DFT results

Calculations on a surface Zr atom (bonded to 6 O, and to Cl of the adsorbate; 1.7 Å below the adsorbate-free surface's top heavy atom; one of 2 alike) beside intact adsorbed Si(nPr)Cl3 on hydroxylated monoclinic ZrO2(-111), with 4.5 bridging OH per nm² (coverage 0.75 per nm²) with r2SCAN ΔSCF on r2SCAN+rVV10 geometries (remark: its lab check passed, but had no case like this; partly dissociated, with a bond stretched by over 18%; at best metastable, as a reacted form is lower; a bond of the surface opens; less sure for a transition metal in a compound) yield a Zr 3d5/2 binding energy shift relative to the substrate peak of 0.21 eV, an initial-state contribution to the Zr 3d5/2 core-level shift relative to the substrate peak of 0.20 eV and a final-state contribution to the Zr 3d5/2 core-level shift relative to the substrate peak of 0.01 eV.